| Formula | Space group | System | Method | Result |
|---|---|---|---|---|
| MnGe4Se5 | - | (100) slab, about 9 Å thick | PBEsol | lattice constant a 5.516 Å; lattice constant b 8.715 Å; mean distance to the nearest neighbour 2.580 Å; height between the outermost atoms 7.786 Å |
| ordered Hg0.75Zn0.25S | Cm | - | HSE06 | lattice constant a 13.60 Å; lattice constant b 4.086 Å; lattice constant c 7.105 Å; density 6.787 g/cm³; mean distance to the nearest neighbour 2.457 Å; β of the conventional cell 99.77 ° |
| ilmenite-type MgGeO3 | - | Lu replacing Mg (Lu_Mg), 1 in 8 | PBEsol | lattice constant a 5.036 Å; lattice constant c 13.90 Å; mean distance from the doped site to its 6 nearest neighbours 2.194 Å; change in volume per atom 3.902 % |
| TaTi5 | P-62m | Hf replacing Ta (Hf_Ta), 1 in 6 | r²SCAN | lattice constant a 5.091 Å; lattice constant c 4.703 Å; mean distance from the doped site to its 12 nearest neighbours 2.951 Å; change in volume per atom 0.621 % |
| Bi2ScAg3 | C2/m | - | PBEsol | lattice constant a 8.036 Å; lattice constant c 7.044 Å; density 9.937 g/cm³; mean distance to the nearest neighbour 2.897 Å; mean distance from Ag to its 7 nearest neighbours 2.903 Å |
| NbW2MoS8 | P1 | Ta substituting for W (site 1 of 2), 1 in 6 | r2SCAN+D3(BJ) | lattice constant a 3.229 Å; lattice constant b 7.108 Å; lattice constant c 9.613 Å; mean distance from the doped site to its 6 nearest neighbours 2.447 Å; change in volume per atom 0.698 % |
| Na2AcSbTe4 | P2/m | - | r²SCAN | lattice constant a 7.986 Å; lattice constant b 4.600 Å; lattice constant c 7.996 Å |
| Al2PtIrMg4 | P-6m2 | Ag replacing Pt (Ag_Pt), 1 in 4 | r²SCAN | lattice constant a 4.352 Å; lattice constant c 8.657 Å; mean distance from the doped site to its 11 nearest neighbours 2.846 Å; change in volume per atom 1.107 % |
| SnPbSSe | Cm | - | r²SCAN | lattice constant a 7.305 Å; lattice constant b 12.70 Å; lattice constant c 7.654 Å |
| Cd2SrK2O4 | C2/m | - | HSE06 | lattice constant a 12.64 Å; lattice constant b 3.740 Å; lattice constant c 9.057 Å; density 4.441 g/cm³; mean distance to the nearest neighbour 2.295 Å; β of the conventional cell 127.5 ° |
| FeNi7 | I4/mmm | - | PBEsol | lattice constant a 3.478 Å; lattice constant c 13.87 Å |
| Mo7Ta | R-3m | W replacing Mo (W_Mo) (site 2 of 4), 1 in 28 | r²SCAN | lattice constant a 4.480 Å; lattice constant c 21.94 Å; mean distance from the doped site to its 8 nearest neighbours 2.745 Å; change in volume per atom 0.056 % |
| BSe | - | Ga substituting for B in a sheet, 1 in 32 | r²SCAN | lattice constant a 3.278 Å; height between the outermost atoms 3.779 Å; mean distance from the doped site to its nearest neighbour 1.993 Å; change in area per atom 1.023 % |
| Al3GaPAs3 | Pmm2 | Zn replacing Ga (Zn_Ga), 1 in 4 | r²SCAN | lattice constant a 3.981 Å; lattice constant b 7.944 Å; lattice constant c 5.616 Å; mean distance from the doped site to its 4 nearest neighbours 2.419 Å; change in volume per atom -0.115 % |
| cubic TaC | - | In replacing Ta (In_Ta), 1 in 27 | r²SCAN | lattice constant a 4.473 Å; mean distance from the doped site to its 6 nearest neighbours 2.297 Å; change in volume per atom 0.718 % |
| Ir3RhSi4 | Pm | - | r²SCAN | lattice constant a 5.547 Å; lattice constant b 3.207 Å; lattice constant c 6.297 Å |